{"compound": "AlN", "system": "Ru_Al center, charge 0, spin 1/2, about C1 symmetry, nucleus: Ru with 4 N at 2.01 to 2.10 Å, part of the defect and with the most spin", "method": "PBEsol on HSE06 geometries", "remark": "not checked against measurements", "¹⁰¹Ru NQCC (eQV_zz/h) [MHz]": -120}
{"compound": "the aqueous oxidation of the Si-Si bond of Si(SiH3)(OH)2-SiH3 (a cluster model of silicon) by ClO⁻", "system": "3 further explicit waters, etchant at 1 mol/L, one-step oxidation", "method": "PBE0-D3(BJ)/SMD//B3LYP-D4", "remark": "this method missed its lab check; the change with temperature is unreliable; only the oxidant's O transfer was searched, and its Cl transfer may be much faster", "log10 of the Eyring rate constant per bond (s⁻¹) at 80 °C and 1 M etchant": 4.4}
{"compound": "GaN", "system": "Zn_Ga-Zn_Ga pair, charge 0, spin 1, about Cs symmetry, nucleus: Ga with 4 N at 1.92 to 1.97 Å, 3.3 Å from the atom with the most spin", "method": "r2SCAN on HSE06 geometries", "remark": "probably depends on the cell's size", "⁶⁹Ga quadrupole coupling constant [MHz]": -10.4, "atomic spin population (Voronoi partitioning) [electrons]": 0.001}
{"compound": "W interstitial within a freestanding 2H-MoS₂ monolayer", "method": "r2SCAN+rVV10", "remark": "the same atoms are lower as another defect; not checked against measurements", "binding energy of the free neutral atom to the sheet (positive if bound) [eV]": 3.49}
{"compound": "Ru atom occupying an W site in amorphous WN", "system": "mean value over the sites sampled", "method": "RPBE on r2SCAN geometries", "remark": "not checked against measurements; a learned potential made the glass; sites were chosen for an easy hop of the host's atom", "E_bind to an adjacent W vacancy (> 0 for attraction) [eV]": -0.26, "difference in vacancy-mediated diffusion activation energy from W self-diffusion, taken as barrier difference less vacancy binding energy [eV]": -0.13}
{"compound": "one Ca atom on suspended single-layer 1H-MoTe₂ with one O substituting for Te on the upper side", "system": "adsorbed from above", "method": "r2SCAN+rVV10", "electrons lost by Ca according to Bader charge analysis [e]": 1.50, "atomic moment of calcium by Hirshfeld analysis [μB]": 0.00, "total magnetization [μB]": 0.0, "shortest calcium–oxygen distance [Å]": 2.07, "shortest calcium–tellurium distance [Å]": 3.09, "shortest calcium–molybdenum distance [Å]": 3.32}
{"compound": "cubic BAs", "space_group": "F4̄3m", "system": "P_B center", "method": "DFT-HSE06", "remark": "unreliable, as a larger cell changes the relaxation energy greatly", "Franck–Condon shift for hole capture at charge +1 [eV]": 0.21}
{"compound": "the aqueous cleavage of the Si-N bond of SiF3-NHSiF3 (a cluster model of silicon nitride) by acid hydrolysis with H3O⁺", "system": "3 further explicit waters, etchant at 1 mol/L, associative path", "method": "r2SCAN-D4/SMD//B3LYP-D4", "remark": "this method missed its lab check; probably too high, as the hydronium must stay beside the bond", "complexation free energy at 25 °C (reactant complex minus separated reactants) [kJ/mol]": 29.3, "Gibbs free energy of the first transition state (Si-O bond formation) relative to the separated reactants at 25 °C [kJ/mol]": 41.6, "Gibbs free energy of the first intermediate (adduct) relative to the separated reactants at 25 °C [kJ/mol]": 29.4, "ΔG of the second intermediate vs. separated reactants (adduct, 25 °C) [kJ/mol]": 32.9, "Gibbs free energy of TS3 (H transfer) relative to the separated reactants at 25 °C [kJ/mol]": 35.7, "ΔG(INT3, adduct) vs. separated reactants at 25 °C [kJ/mol]": 16.6}
{"compound": "Mo(CO)₆* → Mo(CO)₅* + CO* on Mo(110) with 9.1 CO/nm² preadsorbed", "system": "surface cell area 1.75 nm²", "method": "optB88-vdW//rev-vdW-DF2", "remark": "the same calculation in rev-vdW-DF2 missed its lab check on clean surfaces' barriers; any barrier to entering the layer is left out", "apparent activation energy relative to the gas-phase reactant [eV]": -1.82}
{"compound": "WN", "space_group": "Pm-3m", "system": "interstitial S, most stable site, S takes a site of N and pushes that atom out, S next to 4 W and 8 N, host N displaced off the lattice sites", "method": "DFT-r2SCAN", "closest S-W contact [Å]": 2.25, "closest S-N contact [Å]": 2.92, "S–vacancy distance (vacancy on the nearest ideal N site) [Å]": 0.00}
{"compound": "B_Si near the SiO₂/Si₃N₄ interface", "system": "0.8 Å from interface 2 in a-SiO₂, coordinated by 1 N and 3 O", "method": "DFT-HSE06", "remark": "one site in one model", "total spin moment in charge state +1 [μB]": 0.00, "shortest bond distance from the B atom, to a neighbouring O, charge state +1 [Å]": 1.354, "net atomic charge on the B atom from IAO population analysis, charge state +1 [e]": 0.64}
{"compound": "wurtzite Al0.75Sc0.25N with Hf on 6.25% of the cation sites and compensating vacancies on 2.08% of the cation sites", "system": "(0001) film at +1% biaxial strain, one quasi-random Al32Sc12Hf3N48 cell, uniform polarization reversal through the layered hexagonal structure", "method": "DFT (LDA)", "remark": "the same calculation in r2SCAN+rVV10 missed its lab check; real films switch at far lower fields", "intrinsic coercive field from the maximum slope of the switching path, forward [MV/cm]": 12.8, "intrinsic Ec from the steepest slope of the path (backward) [MV/cm]": 11.8}
{"compound": "otherwise H-covered Si(110)", "system": "band of the rock of SiH2 bonded to C and Ge (mixed with the rock of CH3 bonded to Si; one mode per cell) at the reacting site after the step SiH3CH3(g) → SiH2CH3* + H* (at two bonded surface atoms (bare Ge and bare Ge)), 1.3 nm² cell", "method": "rev-vdW-DF2", "remark": "the product may have lower forms", "harmonic vibrational frequency [cm^-1]": 440}
{"compound": "bare rutile TiO2(110)", "system": "ordered monolayer of the carboxylic acid C12H25NO2 (R-COOH → RCOO* + H*, R = 11-aminoundecyl, H* on a surface anion), 2.61 molecules per nm², 1 per cell", "method": "optB88-vdW on rev-vdW-DF2 geometries", "remark": "this kind of calculation missed its lab check; sensitive to the slab's thickness; such changes were mostly too negative", "coating-induced vacuum level shift without band bending [eV]": -1.98}
{"compound": "Zr on W's site in amorphous Ni55W45", "system": "mean over sites", "method": "RPBE on r2SCAN geometries", "remark": "not checked against measurements; a learned potential made the glass; only 1 site gave a value; sites were chosen for an easy hop of the host's atom", "E_bind to an adjacent W vacancy (> 0 for attraction) [eV]": 0.37}
{"compound": "gas-phase reaction Sc(SiH3)3 → Sc(SiH3)2 + SiH3", "method": "a collision-limit estimate on PBE0-D3(BJ)", "remark": "not checked against measurements", "log10(k∞,max/s⁻¹) at 200 °C": -5.2, "log10(k∞,max/s⁻¹) at 300 °C": -1.1, "log10(k∞,max/s⁻¹) at 400 °C": 1.7}